Task: estimate the LDA result for CsRbNb2N4 in F-43m (remark: doubtful).
Answer: hole effective mass (harmonic mean over directions) 0.470 m₀

Q: What does r2SCAN give for a neutral magnesium antisite on the bismuth site (Mg_Bi) in Mg2Pd4AuBi in R-3m (32-atom cell)?
A: The density of states N(E) averaged over approximately E_F ± 0.4 eV is 0.388 states/eV per atom.

Q: What does r2SCAN+D3(BJ) give for a sheet of ZrVS2Se2 in P2/m (2 layers)?
A: The magnetic moment is 0.2 μB per atom.

Q: What does LDA give for Sc6S5(110) surface in C2/m (10.3 Å film)?
A: The density of states N(E) averaged over approximately E_F ± 0.2 eV is 0.727 states/eV per atom.